DFT results

crystal, space group, case, theory, remark, result
β-Si3N4(0001) with 6.0 OH and 6.0 NH per nm², -, "reaction O-H* + MoCl5 → O-MoCl4* + HCl, 1.50 nm² cell", r²SCAN+rVV10, the slab has a lower form, Bader partial charge on the reacting O atom in the transition-state structure -1.33 e; Bader partial charge on the reacting H atom in the transition-state structure 0.50 e; Bader partial charge on the reacting Mo atom in the transition-state structure 2.18 e; Bader partial charge on the reacting Cl atom in the transition-state structure -0.49 e
bare Cu(111) surface, -, "Ge atom (bonded to 3 H, and to 3 Cu of the surface; one of 2 alike) of intact adsorbed Ge2H6, adsorbed at an areal density of 1.14/nm²", r²SCAN ΔSCF on r²SCAN+rVV10 geometries, "not checked against measurements; partly dissociated, with a bond stretched by over 18%; a 3p hole stands in for the 3d one; at best metastable, as a reacted form is lower", "vacuum-referenced Ge 3d5/2 binding-energy shift (work function of the adsorbate-free surface added) vs. gas-phase Ge2H6 (Ge bonded to 3 H and Ge) -2.09 eV; Ge 3d5/2 core-level shift in the initial-state approximation (referenced to Ge bonded to 3 H and Ge in gas-phase Ge2H6, with the pre-adsorption work function added) 0.87 eV; final-state contribution to the Ge 3d5/2 core-level shift relative to Ge bonded to 3 H and Ge in gas-phase Ge2H6 after adding the work function of the adsorbate-free surface -2.96 eV"
near-interface Ge dangling-bond defect backed by one Ge and two Si at SiO2 on relaxed Si0.25Ge0.75(001), -, "1.4 Å into the Si0.25Ge0.75 from interface 1, total charge +1, reaction: Ge-H + H on an anion → bare Ge + H2", HISS, one path at one site in one model; the reactants have a lower arrangement; the same calculation in HSE06 missed its lab check, "Ea,fwd 0.25 eV; energy change of the reaction (products minus reactants) -0.20 eV"
gas-phase dissociative electron attachment e⁻ + In(C5Me5)Me → In(C5Me5)⁻ + CH3, -, -, ωB97M-V//ωB97X-D3(BJ), not checked against measurements, thermochemical reaction threshold ΔE(0 K) 0.61 eV
bare monoclinic ZrO2(-111), -, "reaction SiMe3(NMe2) → SiMe3* + NMe2* (dissociative adsorption), 1.33 nm² cell", RPBE//r²SCAN+rVV10, r2SCAN+rVV10 missed its lab check on barriers; a lower path may exist, "activation barrier from the adsorbed state 1.48 eV; ETS relative to separated reactants 1.78 eV; reverse reaction barrier 0.71 eV; maximum uphill energy along the reaction pathway, from any state to any later one 1.78 eV"
"polar orthorhombic (Pca2_1) HfO2, Al on 6.25% of cation sites, Y on 6.25% of cation sites, compensating O vacancies on 3.12% of O sites", -, "stress-free boundary conditions, one quasirandom Hf28Al2Y2O62 simulation cell, whole-cell polarization switching that swaps polar and spacer layers", r2SCAN, not checked against measurements; the polar phase is strongly distorted, "energy barrier for polarization reversal 34.0 meV per formula unit; ΔE(reversed − initial), same dopant site occupancy 25.6 meV per formula unit; half the switched polarization along c 32.6 μC/cm2"
"slab model of the orthorhombic Pca21 HfO2 (001) surface (free-standing, 6 cation layers)", -, "polar c axis, 1×2 cell, 2 OH⁻ on the P+ face and 2 H⁺ on the P− face, 1 Ca_Hf + 1 V_O per 52 Å² cell, Ca in the outermost cation layer of the P− face", r²SCAN on r²SCAN+rVV10 geometries, the same calculation in r2SCAN+rVV10 missed its lab check, segregation energy from the film's middle (negative if favorable) -0.800 eV per Ca
an adlayer of CO on Mo/N-terminated β-Mo2N(001), -, 1.08 nm² cell, r²SCAN+rVV10//rev-vdW-DF2, "not checked against measurements; the surface itself rearranges; a forced packing, past saturation", "coverage-averaged adsorption energy at 16.7/nm², per adsorbate, negative when stable -0.91 eV"
gas-phase dissociative electron attachment e⁻ + SiF2(NMe2) → SiF2 + NMe2⁻, -, -, B2GP-PLYP-D3(BJ)//ωB97X-D3(BJ), not checked against measurements, thermochemical reaction threshold ΔE(0 K) 1.65 eV
2H-moly disulfide, "P6_3/mmc, #194", "In_{Mo} defect, atoms exchanged with reservoirs of the pure elements", HSE06, a hybrid suits this metal reservoir poorly; not checked against measurements, "formation energy (charge -2, Fermi level at VBM) 6.92 eV"
hydroxylated (-111) surface of monoclinic HfO2 with 2.3 terminal and 2.3 bridging OH groups per nm², -, "Cl atom (bonded to Ta, and to Hf of the surface; Cl-Ta 2.48 Å, Cl-surface Hf 2.62 Å) of intact adsorbed TaCl5, adsorbed at an areal density of 0.76/nm²", PBEsol ΔSCF on r²SCAN+rVV10 geometries, "its lab check passed, but had no case like this; a bond of the surface opens", binding energy Eb of the chlorine 2p3/2 level with respect to the vacuum level of the surface without adsorbates (calibrated to one measured line) 204.21 eV
isolated system of one neutral beryllium atom and one neutral yttrium atom, -, for the lowest-energy unrestricted determinant found, scalar-relativistic CCSD(T), unlike r2SCAN's, difference between the numbers of majority- and minority-spin electrons at 0.2 Å 1; difference between the numbers of majority- and minority-spin electrons at 0.25 Å 1